Simulation summary

When a surface Ni atom (bonded to H and 5 Si, and to Si of the adsorbate; 0.2 Å above the adsorbate-free surface's top heavy atom) beside intact adsorbed SiH3(NiPr2) on pristine NiSi(010) in the Pnma setting with b as the smallest lattice parameter (coverage 0.89 per nm²) is calculated with RPBE ΔSCF on r2SCAN+rVV10 geometries (remark: its lab check passed, but had no case like this; the thin slab distorts; the surface is metastable, as it has a lower form), the Ni 2p3/2 core-level shift with respect to the substrate line is -0.46 eV.

We ran RPBE ΔSCF on r2SCAN+rVV10 geometries on a Ni atom (in C3NiO3; bonded to 3 C, and to 3 Ru of the surface) of the adsorbed product of the step Ni(CO)4 → Ni(CO)3* + CO* on adsorbate-free Ru(0001) (coverage 0.99 per nm²) (remark: not checked against measurements; the product may have lower forms; less sure for a transition metal in a compound) and found that its XPS chemical shift of Ni 2p3/2 vs. Ni bonded to 4 C in Ni(CO)4(g) (adsorbate-free surface work function added) is -4.12 eV.

When a Ni atom (bonded to 4 C, and to 2 Ni and 2 Al of the surface) of intact adsorbed Ni(CO)4 on clean (110)-oriented NiAl surface (coverage 1.08 per nm²) is calculated with r2SCAN ΔSCF on r2SCAN+rVV10 geometries (remark: not checked against measurements; partly dissociated, with a bond stretched by over 18%; at best metastable, as a reacted form is lower; less sure for a transition metal in a compound), the XPS chemical shift of Ni 2p3/2 vs. Ni bonded to 4 C in Ni(CO)4(g) (adsorbate-free surface work function added) is -2.82 eV, the initial-state contribution to ΔCEBE(Ni 2p3/2) w.r.t. Ni bonded to 4 C in an isolated Ni(CO)4 molecule, with the work function φ of the adsorbate-free slab added is -0.29 eV and the screening contribution to the Ni 2p3/2 binding energy shift with respect to Ni bound to 4 C in gaseous Ni(CO)4, with the work function of the adsorbate-free surface added is -2.53 eV.

When a surface Ni atom (bonded to 9 Ni; level with the surface's top heavy atom; one of 16 alike) of adsorbate-free Ni(111) is calculated with RPBE ΔSCF on r2SCAN+rVV10 geometries (remark: about the mean of a spin-split line), the Ni 2p3/2 core-level shift with respect to the substrate line is -0.34 eV.